{"compound": "monoclinic Nb3VPt4Si4", "space_group": "Pm", "method": "r2SCAN", "DOS within ~0.4 eV of EF [states/eV per atom]": 0.530, "spin polarization around the Fermi energy [%]": 11.27, "largest atomic spin magnetic moment [μB]": 1.845}
{"compound": "monoclinic Cd2InSn", "space_group": "P21/m", "system": "on the lattice of Ag2InSn", "method": "HSE06", "DOS within ~0.4 eV of EF [states/eV per atom]": 0.353}
{"compound": "Nb3Cr", "space_group": "P63/mmc", "method": "AM05", "DOS within ~0.4 eV of EF [states/eV per atom]": 0.896}
{"compound": "rhombohedral Sc4InY2As7", "space_group": "R-3m", "system": "at 4.5 GPa", "method": "PBEsol", "DOS within ~0.4 eV of EF [states/eV per atom]": 0.208}
{"compound": "tetragonal Sn3Zn3Se5Te", "space_group": "P4mm", "method": "PBEsol", "DOS within ~0.4 eV of EF [states/eV per atom]": 0.217}
{"compound": "monoclinic Ir4CuAuZn6", "space_group": "P2/m", "method": "r²SCAN+SOC", "DOS within ~0.4 eV of EF [states/eV per atom]": 0.260, "relative energy vs. C2/m ordering [meV atom⁻¹]": -5.133}
{"compound": "orthorhombic arsenic dioxide", "space_group": "Pmna", "system": "at 4.5 GPa", "method": "r²SCAN+D4", "DOS within ~0.4 eV of EF [states/eV per atom]": 0.017}
{"compound": "trigonal CrCdO6I", "space_group": "P312", "method": "PBEsol", "remark": "doubtful", "DOS within ~0.4 eV of EF [states/eV per atom]": 0.289, "spin polarization around the Fermi energy [%]": 82.46}
{"compound": "trigonal Nb4Ga2BC", "space_group": "P312", "method": "r2SCAN", "DOS within ~0.4 eV of EF [states/eV per atom]": 0.358}
{"compound": "orthorhombic Zr3Co4Si4", "space_group": "Immm", "method": "r2SCAN", "DOS within ~0.4 eV of EF [states/eV per atom]": 0.653}
{"compound": "hexagonal ScBN2", "space_group": "P-6m2", "system": "on the lattice of AlBN2", "method": "rev-vdW-DF2", "DOS within ~0.4 eV of EF [states/eV per atom]": 0.604}
{"compound": "trigonal Si6C5Sn", "space_group": "P3m1", "system": "at 1.5 GPa", "method": "GFN1-xTB (tight binding)", "DOS within ~0.4 eV of EF [states/eV per atom]": 0.273}
{"compound": "hexagonal HfWN2", "space_group": "P-6", "system": "+0.8% biaxial strain in the (10-10) plane", "method": "MS1", "DOS within ~0.4 eV of EF [states/eV per atom]": 0.167}
{"compound": "LaOs4As12", "space_group": "Im-3", "method": "SCAN", "DOS within ~0.4 eV of EF [states/eV per atom]": 0.561}
{"compound": "YLuZr6Cu4", "space_group": "I4mm", "method": "HSEsol", "DOS within ~0.4 eV of EF [states/eV per atom]": 0.652}
{"compound": "monoclinic Ru4Ag2CuNi5", "space_group": "Cm", "system": "Cm order with 22% unlike pairs", "method": "HSE06", "remark": "doubtful: the run may have ended in a false, metastable or unconverged electronic or spin state", "DOS within ~0.4 eV of EF [states/eV per atom]": 0.373, "spin polarization around the Fermi energy [%]": -41.05}
{"compound": "Ta11Cr", "space_group": "Cmmm", "system": "+1.6% biaxial strain in the (001) plane", "method": "SCAN+rVV10", "DOS within ~0.4 eV of EF [states/eV per atom]": 1.244}
{"compound": "Rh2O3(II)-type iron(III) oxide", "lab value": "Fe2O3 (α, R-3c): ordered moment 4.9 μB (for Fe)", "method": "r²SCAN-L", "DOS within ~0.4 eV of EF [states/eV per atom]": 0.800, "spin polarization around the Fermi energy [%]": -10.93, "largest atomic spin magnetic moment [μB]": 3.973}
{"compound": "monoclinic Mn2FePtNi8", "space_group": "Cm", "method": "PBEsol", "DOS within ~0.4 eV of EF [states/eV per atom]": 0.903, "spin polarization around the Fermi energy [%]": -4.96, "Hill-averaged shear modulus GH [GPa]": 108.5, "aggregate Young's modulus Y (VRH) [GPa]": 278.4, "largest atomic spin magnetic moment [μB]": 3.227, "ν_VRH": 0.284}
{"compound": "triclinic W6Mo3Cr3C7N5", "space_group": "P1", "system": "-0.5% biaxial strain in the (001) plane", "method": "r²SCAN+SOC", "DOS within ~0.4 eV of EF [states/eV per atom]": 0.321}
{"compound": "orthorhombic Sn2Si11C", "space_group": "Imm2", "method": "PBEsol", "DOS within ~0.4 eV of EF [states/eV per atom]": 0.156}
{"compound": "Ba4CuAuSi6", "space_group": "Fmm2", "method": "PBEsol", "DOS within ~0.4 eV of EF [states/eV per atom]": 0.398, "Hill-averaged shear modulus GH [GPa]": 41.56, "aggregate Young's modulus Y (VRH) [GPa]": 101.7, "ν_VRH": 0.224, "aggregate compressional wave velocity VP [km s⁻¹]": 4.630, "polycrystalline shear wave velocity [km s⁻¹]": 2.762}
{"compound": "orthorhombic WFeB2", "space_group": "Pnma", "method": "PBEsol", "DOS within ~0.4 eV of EF [states/eV per atom]": 0.464}
{"compound": "tetragonal CoPt12Rh3", "space_group": "P4/mmm", "method": "r2SCAN", "DOS within ~0.4 eV of EF [states/eV per atom]": 1.334, "spin polarization around the Fermi energy [%]": -2.12, "largest atomic spin magnetic moment [μB]": 2.263}
{"compound": "orthorhombic Ru3CuPtNi7", "space_group": "Pmmm", "method": "HSE06", "DOS within ~0.4 eV of EF [states/eV per atom]": 0.950}
{"compound": "hexagonal Ni6HfGe4", "space_group": "P-6m2", "method": "WC", "DOS within ~0.4 eV of EF [states/eV per atom]": 0.510}
{"compound": "monoclinic Ag2BiF8", "space_group": "C2/m", "method": "LDA", "DOS within ~0.4 eV of EF [states/eV per atom]": 0.381}
{"compound": "tetragonal Ta4Ru2NiAl9", "space_group": "P4mm", "system": "-3% biaxial strain in the (001) plane", "method": "r2SCAN", "DOS within ~0.4 eV of EF [states/eV per atom]": 0.590, "strain energy per atom [meV atom⁻¹]": 16.98, "mean in-plane stress (negative in compression) [GPa]": -6.278}
{"compound": "Ni2AgAuSe8", "space_group": "C2/m", "method": "LDA", "DOS within ~0.4 eV of EF [states/eV per atom]": 0.475}
{"compound": "monoclinic ordered W0.75Mo0.25Ge0.5Si1.5", "space_group": "Pm", "system": "+3% uniaxial strain along [010], other dimensions held", "method": "LDA", "DOS within ~0.4 eV of EF [states/eV per atom]": 0.171}
{"compound": "rhombohedral Ag5PdAl9", "space_group": "R3", "system": "+3.6% biaxial strain in the (10-10) plane, other dimensions held", "method": "r2SCAN", "DOS within ~0.4 eV of EF [states/eV per atom]": 0.293, "strain energy per atom [meV atom⁻¹]": 30.01, "mean in-plane stress (negative in compression) [GPa]": 6.890}
{"compound": "Rb6Bi2SC4O16", "space_group": "Fd-3", "method": "r2SCAN", "DOS within ~0.4 eV of EF [states/eV per atom]": 0.189}